First-principles data

We ran r2SCAN meta-GGA on orthorhombic LaZn₂Sb₂ (Cmcm, No. 63) and found that its Im ε_inter at ħω = 0.5 eV is 42, its Im ε_inter at ħω = 0.75 eV is 32, its Im ε_inter at ħω = 1 eV is 21, its Im ε_inter at ħω = 1.25 eV is 17, its Im ε_inter at ħω = 1.5 eV is 18 and its Im ε_inter at ħω = 2 eV is 26.
When Rh6Zn2B (Fm-3m) is calculated with r2SCAN meta-GGA, the Im ε_inter at ħω = 0.5 eV is 179, the Im ε_inter at ħω = 0.75 eV is 92, the Im ε_inter at ħω = 1 eV is 63, the Im ε_inter at ħω = 1.25 eV is 37, the Im ε_inter at ħω = 1.5 eV is 28 and the Im ε_inter at ħω = 2 eV is 15.
We ran r2SCAN+rVV10 on trigonal CaLaRh (P3m1, No. 156) and found that its Im ε_inter at ħω = 3 eV is 8.4 and its Im ε_inter at ħω = 5 eV is 3.8.
We ran r2SCAN meta-GGA on tetragonal La₂Zn₅Si₃ (P4mm, No. 99) and found that its Im ε_inter at ħω = 3 eV is 18 and its Im ε_inter at ħω = 5 eV is 7.5.
We ran r2SCAN meta-GGA on Y2B5 (P21/c) and found that its Im ε_inter at ħω = 3 eV is 10 and its Im ε_inter at ħω = 5 eV is 7.1.
When tetragonal Y₁₀Sn₄C₃ (I4/mmm, No. 139) is calculated with r2SCAN meta-GGA, the Im ε_inter at ħω = 3 eV is 11 and the Im ε_inter at ħω = 5 eV is 7.8.
When hexagonal Nb₄SnSiC₂ (P-6m2, No. 187) is calculated with r2SCAN meta-GGA, the Im ε_inter at ħω = 0.5 eV is 38, the Im ε_inter at ħω = 0.75 eV is 52, the Im ε_inter at ħω = 1 eV is 51, the Im ε_inter at ħω = 1.25 eV is 26, the Im ε_inter at ħω = 1.5 eV is 23 and the Im ε_inter at ħω = 2 eV is 23.
When W3Mo5 (Pmm2) is calculated with r2SCAN meta-GGA, the Im ε_inter at ħω = 3 eV is 24 and the Im ε_inter at ħω = 5 eV is 25.